Computed values

HSE06 at r²SCAN's lattice predicts that the F_O–V_O pair in hafnon (HfSiO₄) (charge +3, C1 symmetry) has a minimum F-Hf bond distance at the defect site of 2.077 angstrom.